Bi2FeHf6 in P-62m, No. 189; r2SCAN meta-GGA; d ln μ/d ln V of the magnetic moment μ 2.76; K 113 GPa
CoFeNb6 in Pm-3, No. 200; r2SCAN meta-GGA; d ln μ/d ln V of the magnetic moment μ 2.05; K 179 GPa
ZnMn2C in P63/mmc, No. 194; r2SCAN meta-GGA; d ln μ/d ln V of the magnetic moment μ 0.65; K 141 GPa
Fe3Ta2Sc in P4/mmm, No. 123; r2SCAN meta-GGA; d ln μ/d ln V of the magnetic moment μ 2.51; K 158 GPa
CoSn-type iron monostannide; r2SCAN meta-GGA; d ln μ/d ln V of the magnetic moment μ 0.87; K 93.3 GPa
Fe2Y3Si4 in C2/m, No. 12; r2SCAN meta-GGA; d ln μ/d ln V of the magnetic moment μ 1.46; K 97.5 GPa
Al5Rh6Fe in Cmmm, No. 65; r2SCAN meta-GGA; d ln μ/d ln V of the magnetic moment μ 0.39; K 215 GPa
Ba12Au6Sn in Im-3; r2SCAN meta-GGA; d ln μ/d ln V of the magnetic moment μ 2.28; K 18.3 GPa
InMn4Zr5 in P4/mmm, No. 123; r2SCAN meta-GGA; d ln μ/d ln V of the magnetic moment μ 0.95; K 83.9 GPa
Ta3Ru4Al in P4/mmm; r2SCAN meta-GGA; d ln μ/d ln V of the magnetic moment μ 1.77; K 252 GPa
MnEr2C4 in P-1, No. 2; r2SCAN meta-GGA (remark: 4f moments left out); d ln μ/d ln V of the magnetic moment μ 2.01; K 134 GPa
RuCo8S8 in Fm-3m, No. 225; r2SCAN meta-GGA; d ln μ/d ln V of the magnetic moment μ 8.16; K 126 GPa